{"compound": "epsilon-TiO", "system": "Ru_Ti (6-fold site), 1 in 18", "method": "r2SCAN", "a [Å]": 5.001, "cell parameter along the c axis [Å]": 2.878, "mean dopant-site bond length (CN = 6) [Å]": 2.228, "relative change in mean atomic volume [%]": 1.356}
{"compound": "Sc4Ir2Zn", "space_group": "C2/m, No. 12", "method": "r2SCAN", "a [Å]": 7.941, "unit-cell edge length b [Å]": 4.595, "cell parameter along the c axis [Å]": 7.780, "density [g cm⁻³]": 7.835, "mean nearest-neighbor separation [Å]": 2.739, "average nearest-neighbor distance around Zn (CN = 14) [Å]": 2.990}